Simulation summary

1. Ti₂Cu₂WRu₃ (#99): DFT-HSE06 mean atomic volume 14 Å³/atom
2. In₂Ga₂ZnCuO₈ (#6): DFT-r2SCAN maximum site-projected spin moment 0.682 Bohr magnetons
3. YHfPt₂ (#123): DFT-r2SCAN D(E) averaged from about 0.2 eV below to about 0.2 eV above EF 0.661 states/eV per atom, average vF 4.948 10⁵ m/s, Hill-averaged shear modulus GH 39.10 GPa, Hill-averaged Young's modulus 107.6 GPa, C11 200.2 GPa, C12 114.7 GPa
4. CaBiSe2F (P4/nmm): MS2 harmonic average of the effective mass of holes over crystal directions 0.137 m_e, median of the energy distribution of optical transitions 1.862 eV
5. Y2Ru2O7 (Fd-3m), -3% biaxial strain in the (001) plane: PBEsol+DMFT computed electronic band gap 0.0 eV
6. WPdNi₂Ge₂ (#99): DFT-r2SCAN computed electronic band gap 0.0 eV
7. KLuTe2 (R-3m): DFT-PBEsol mean atomic volume 33 Å³/atom
8. Sb₂InSn (#123), biaxial ε∥ = -3%, (001) plane: HISS (remark: doubtful) strain energy 29.49 meV per atom